Computed values

- tetragonal (P42/nmc) ZrO2 with Y on 3.12% of the cation sites and F on 1.56% of the anion sites, stress-free, one quasi-random Zr31YO63F cell: hybrid DFT (HSE06) (remark: the same calculation in r2SCAN+rVV10 missed its lab check) average clamped static dielectric constant 54.0, ε<sub>min</sub>^S (static, smallest principal value) 18.6, intermediate principal component of the static permittivity tensor (clamped) 69.1, largest principal low-frequency dielectric constant, clamped (fixed strain) 74.4
- CaHfO<sub>3</sub> crystallized in a perovskite lattice, (001) film at -2% biaxial strain, space group P21/m, pseudocubic axes a ≤ b, single domain at 0 K and fixed strain: DFT (LDA) (remark: not checked against measurements) mean zero-frequency dielectric permittivity ε(0) 26.7, static dielectric constant ε<sub>s</sub> normal to the film plane 28.2, static dielectric tensor component ε<sub>aa</sub> 19.2, static dielectric tensor component ε<sub>bb</sub> 32.6, static permittivity parallel to the c axis 28.2
- silicon-substituted tetragonal ZrO<sub>2</sub> (P42/nmc) with a cation doping level of 12.5% and sequential dopant filling of adjacent cation layers parallel to (100) of the ferroelectric phase, stress-free, Zr28Si4O64 cell: DFT (LDA) (remark: the same calculation in r2SCAN+rVV10 missed its lab check; the tetragonal cell is distorted, and is tetragonal only on average) average clamped static dielectric constant 26.4, ε<sub>min</sub>^S (static, smallest principal value) 19.0, intermediate principal component of the static permittivity tensor (clamped) 29.5, largest principal low-frequency dielectric constant, clamped (fixed strain) 30.8
- monoclinic (P21/c) ZrO2 with Ni on 9.38% of the cation sites and compensating vacancies on 4.69% of the O sites, stress-free, one quasi-random Zr29Ni3O61 cell: r2SCAN+rVV10 average clamped static dielectric constant 18.5, ε<sub>min</sub>^S (static, smallest principal value) 16.2, intermediate principal component of the static permittivity tensor (clamped) 18.8, largest principal low-frequency dielectric constant, clamped (fixed strain) 20.5
- (100)-oriented TiO<sub>2</sub>/ZrO<sub>2</sub> superlattice in the rutile structure, 2 and 1 cation planes in turn, stress-free, space group Pnn2, the ideal rutile cell's axes, single domain at 0 K and fixed strain: DFT (LDA) (remark: the same calculation in r2SCAN+rVV10 missed its lab check; the rutile cell can't hold a distortion that may lower it; the cell is polar, so this may be a frozen ferroelectric's response; undoped rutile TiO2 comes out much too soft) mean zero-frequency dielectric permittivity ε(0) 66.4, static ε<sub>r</sub> normal to the layers 58.8, static dielectric tensor component ε<sub>aa</sub> 58.8, static dielectric tensor component ε<sub>bb</sub> 66.0, static permittivity parallel to the c axis 74.6
- HfO<sub>2</sub>:Ce (6.25 cat%) in the monoclinic P21/c phase, clamped to the polar phase's (111) plane at 0% biaxial strain, in its own lowest orientation, one quasi-random Hf30Ce2O64 cell: r2SCAN+rVV10 (remark: not checked against measurements; the monoclinic phase is strongly distorted) average clamped static dielectric constant 34.2, static relative permittivity perpendicular to the film, strain fixed, long axis ~55° and twofold axis ~55° from the normal, normal in its acute angle 25.1, orientationally averaged ε<sub>∞</sub> 4.70, ε<sub>min</sub>^S (static, smallest principal value) 16.6, intermediate principal component of the static permittivity tensor (clamped) 24.5, largest principal low-frequency dielectric constant, clamped (fixed strain) 61.4
- ZrO<sub>2</sub> with the monoclinic P21/c structure and dual cation substitution by La (6.25%) and Ta (6.25%), clamped to the polar phase's (001) plane at +2% biaxial strain, in its own lowest orientation, one quasi-random Zr28La2Ta2O64 cell: DFT (LDA) (remark: not checked against measurements) average clamped static dielectric constant 20.8, out-of-plane static dielectric constant at constant strain, long and twofold axes lying in the film plane 24.0, orientationally averaged ε<sub>∞</sub> 5.30, ε<sub>min</sub>^S (static, smallest principal value) 17.3, intermediate principal component of the static permittivity tensor (clamped) 21.1, largest principal low-frequency dielectric constant, clamped (fixed strain) 24.2
- tetragonal (P42/nmc) Hf<sub>0.5</sub>Zr<sub>0.5</sub>O<sub>2</sub> co-doped with 12.5 at.% In and 12.5 at.% Nb (cation basis), stress-free, one quasi-random Hf12Zr12In4Nb4O64 cell: hybrid DFT (HSE06) (remark: the same calculation in r2SCAN+rVV10 missed its lab check; the tetragonal cell is distorted, and is tetragonal only on average; the cell is held, and may deform if free; linear only in small fields; functionals disagree widely) average clamped static dielectric constant 59.4, ε<sub>min</sub>^S (static, smallest principal value) 18.6, intermediate principal component of the static permittivity tensor (clamped) 69.6, largest principal low-frequency dielectric constant, clamped (fixed strain) 90.0
- P21/c monoclinic phase of HfO<sub>2</sub> with Al dopants at 6.25% of cation sites and charge-neutralizing O vacancies at 1.56% of sites, clamped to the polar phase's (001) plane at +1% biaxial strain, in its own lowest orientation, one quasi-random Hf30Al2O63 cell: DFT (r2SCAN) (remark: not checked against measurements) average clamped static dielectric constant 17.1, out-of-plane static dielectric constant at constant strain, long and twofold axes lying in the film plane 19.8, orientationally averaged ε<sub>∞</sub> 4.44, ε<sub>min</sub>^S (static, smallest principal value) 14.4, intermediate principal component of the static permittivity tensor (clamped) 17.0, largest principal low-frequency dielectric constant, clamped (fixed strain) 20.0
- polar orthorhombic (Pca21) ZrO2 with Mg on 3.12% of the cation sites and compensating vacancies on 1.56% of the O sites, (001) film at -2% biaxial strain, one quasi-random Zr31MgO63 cell: DFT (PBEsol) (remark: not checked against measurements) average clamped static dielectric constant 24.8, static dielectric constant perpendicular to the film plane at constant strain 27.9, orientationally averaged ε<sub>∞</sub> 5.44, ε<sub>11</sub>^S (static, a = long axis) 20.9, static dielectric constant along b at fixed strain 25.5, ε<sub>33</sub>^S (static, polar axis c) 27.9
- perovskite SrTiO3 with 4 Ba for Sr in 8 formula units, one quasi-random cell, (111) film at +2% biaxial strain, space group Cc, pseudocubic axes a ≤ b ≤ c, single domain at 0 K and fixed strain: DFT (LDA) (remark: the same calculation in r2SCAN+rVV10 missed its lab check; for one orientation of the dopants; the cell is polar, so this may be a frozen ferroelectric's response; omits the quantum motion that keeps real SrTiO3 non-polar) mean zero-frequency dielectric permittivity ε(0) 91.3, static dielectric constant ε<sub>s</sub> normal to the film plane 78.4, static dielectric tensor component ε<sub>aa</sub> 105, static dielectric tensor component ε<sub>bb</sub> 105, static permittivity parallel to the c axis 64.7
- O-deficient, N-doped monoclinic HfO<sub>2</sub> (P21/c), 6.25% of anion sites holding N and 3.12% of O sites empty for charge neutrality, stress-free, Hf32O58N4 cell: DFT (LDA) average clamped static dielectric constant 17.4, ε<sub>min</sub>^S (static, smallest principal value) 15.1, intermediate principal component of the static permittivity tensor (clamped) 18.1, largest principal low-frequency dielectric constant, clamped (fixed strain) 18.8
- charge-compensated Y-doped tetragonal Hf<sub>0.5</sub>Zr<sub>0.5</sub>O<sub>2</sub> (P42/nmc) with Y on 6.25% of cation sites and vacancies on 1.56% of O sites, clamped to the polar phase's (001) plane at -3% biaxial strain, in its own lowest orientation, one quasi-random Hf15Zr15Y2O63 cell: r2SCAN+rVV10 (remark: this method missed its lab check) average clamped static dielectric constant 37.8, static ε<sub>r</sub> normal to the film (constant strain, C<sub>4</sub> axis along the film normal) 19.3, ε<sub>min</sub>^S (static, smallest principal value) 19.3, intermediate principal component of the static permittivity tensor (clamped) 42.5, largest principal low-frequency dielectric constant, clamped (fixed strain) 51.8
- polar o-phase ZrO<sub>2</sub> with Si replacing 6.25% of the cations plane by plane, in adjacent cation planes normal to its b axis, stress-free, Zr30Si2O64 cell: DFT (PBEsol) average clamped static dielectric constant 28.9, ε<sub>11</sub>^S (static, a = long axis) 22.0, static dielectric constant along b at fixed strain 29.7, ε<sub>33</sub>^S (static, polar axis c) 35.0
- tetragonal (P42/nmc) ZrO<sub>2</sub> co-doped with 12.5 at.% Gd and 12.5 at.% Ta (cation basis), stress-free, one quasi-random Zr24Gd4Ta4O64 cell: DFT (r2SCAN) (remark: the same calculation in r2SCAN+rVV10 missed its lab check) average clamped static dielectric constant 40.2, ε<sub>min</sub>^S (static, smallest principal value) 23.9, intermediate principal component of the static permittivity tensor (clamped) 48.2, largest principal low-frequency dielectric constant, clamped (fixed strain) 48.5
- TiO<sub>2</sub>:Mg (anatase, 1 Mg_Ti and 1 Mg_int in 8 formula units), lowest arrangement found, stress-free, space group P1, the ideal anatase cell's axes a ≤ b, single domain at 0 K and fixed strain: r2SCAN+rVV10 with PBEsol's Born charges and ε∞ (remark: this method missed its lab check; the cell is polar, so this may be a frozen ferroelectric's response) mean zero-frequency dielectric permittivity ε(0) 39.5, static dielectric tensor component ε<sub>aa</sub> 44.5, static dielectric tensor component ε<sub>bb</sub> 44.6, static permittivity parallel to the c axis 29.5
- perovskite CaTiO3 with 1 Si for Ti in 8 formula units, stress-free, space group P-1, pseudocubic axes a ≤ b ≤ c, single domain at 0 K and fixed strain: DFT (LDA) (remark: the same calculation in r2SCAN+rVV10 missed its lab check; functionals disagree over twofold along one direction; r2SCAN+rVV10 overestimates undoped CaTiO3's permittivity) mean zero-frequency dielectric permittivity ε(0) 109, static dielectric tensor component ε<sub>aa</sub> 102, static dielectric tensor component ε<sub>bb</sub> 110, static permittivity parallel to the c axis 117
- P21/c monoclinic phase of ZrO<sub>2</sub> with Ba dopants at 6.25% of cation sites and charge-neutralizing O vacancies at 3.12% of sites, clamped to the polar phase's (111) plane at 0% biaxial strain, in its own lowest orientation, one quasi-random Zr30Ba2O62 cell: DFT (PBEsol) (remark: not checked against measurements; the monoclinic phase is strongly distorted) average clamped static dielectric constant 22.8, clamped static out-of-plane κ for a long axis about 55° and a 2-fold axis about 55° to the film normal, the normal lying in the obtuse angle 25.1, orientationally averaged ε<sub>∞</sub> 5.46, ε<sub>min</sub>^S (static, smallest principal value) 20.8, intermediate principal component of the static permittivity tensor (clamped) 22.4, largest principal low-frequency dielectric constant, clamped (fixed strain) 25.3
- anatase TiO2 with 1 Er for Ti and 1 F for O in 8 formula units, lowest arrangement found, stress-free, space group Cmm2, the ideal anatase cell's axes a ≤ b, single domain at 0 K and fixed strain: r2SCAN+rVV10 with PBEsol's Born charges and ε∞ (remark: this method missed its lab check; a very soft mode makes the permittivity uncertain along one axis; functionals disagree over twofold along one direction; functionals disagree on whether it's polar; the cell is polar, so this may be a frozen ferroelectric's response) mean zero-frequency dielectric permittivity ε(0) 85.4, static dielectric tensor component ε<sub>aa</sub> 43.5, static dielectric tensor component ε<sub>bb</sub> 190, static permittivity parallel to the c axis 22.9
- tetragonal HfO<sub>2</sub> (P42/nmc), clamped to the polar phase's (101) plane at +2% biaxial strain, in its own lowest orientation: DFT (r2SCAN) (remark: the same calculation in r2SCAN+rVV10 missed its lab check; the tetragonal cell is distorted, and is tetragonal only on average) average clamped static dielectric constant 33.2, out-of-plane static dielectric constant (constant strain, fourfold axis ~45° from the surface normal) 29.9, ε<sub>min</sub>^S (static, smallest principal value) 18.0, intermediate principal component of the static permittivity tensor (clamped) 37.2, largest principal low-frequency dielectric constant, clamped (fixed strain) 44.5
- charge-compensated Ca-doped tetragonal Hf<sub>0.5</sub>Zr<sub>0.5</sub>O<sub>2</sub> (P42/nmc) with Ca on 9.38% of cation sites and vacancies on 4.69% of O sites, stress-free, one quasi-random Zr15Hf14Ca3O61 cell: hybrid DFT (HSE06) (remark: the same calculation in r2SCAN+rVV10 missed its lab check; the tetragonal cell is distorted, and is tetragonal only on average; nearer to cubic than to tetragonal) average clamped static dielectric constant 25.0, ε<sub>min</sub>^S (static, smallest principal value) 21.4, intermediate principal component of the static permittivity tensor (clamped) 25.5, largest principal low-frequency dielectric constant, clamped (fixed strain) 28.2
- Pca2₁ HfO<sub>2</sub> with 6.25% Gd on cation sites, compensated by vacancies on 1.56% of O sites, (001) film at -2% biaxial strain, one quasi-random Hf30Gd2O63 cell: DFT (LDA) (remark: not checked against measurements) average clamped static dielectric constant 20.4, static dielectric constant perpendicular to the film plane at constant strain 21.8, orientationally averaged ε<sub>∞</sub> 5.13, ε<sub>11</sub>^S (static, a = long axis) 17.9, static dielectric constant along b at fixed strain 21.4, ε<sub>33</sub>^S (static, polar axis c) 21.8
- Pca2₁ Hf<sub>0.5</sub>Zr<sub>0.5</sub>O<sub>2</sub> with 3.12% Sr on cation sites, compensated by vacancies on 1.56% of O sites, (001) film at -2% biaxial strain, one quasi-random Zr16Hf15SrO63 cell: r2SCAN+rVV10 (remark: not checked against measurements) average clamped static dielectric constant 21.7, static dielectric constant perpendicular to the film plane at constant strain 24.1, orientationally averaged ε<sub>∞</sub> 4.86, ε<sub>11</sub>^S (static, a = long axis) 18.9, static dielectric constant along b at fixed strain 22.0, ε<sub>33</sub>^S (static, polar axis c) 24.1
- (001)-oriented TiO<sub>2</sub>/GeO<sub>2</sub> superlattice in the rutile structure, 5 and 1 cation planes in turn, stress-free, space group C2/m, the ideal rutile cell's axes a ≤ b, single domain at 0 K and fixed strain: r2SCAN+rVV10 with PBEsol's Born charges and ε∞ (remark: this method missed its lab check; undoped rutile TiO2 comes out much too soft) mean zero-frequency dielectric permittivity ε(0) 141, static ε<sub>r</sub> normal to the layers 144, static dielectric tensor component ε<sub>aa</sub> 139, static dielectric tensor component ε<sub>bb</sub> 139, static permittivity parallel to the c axis 144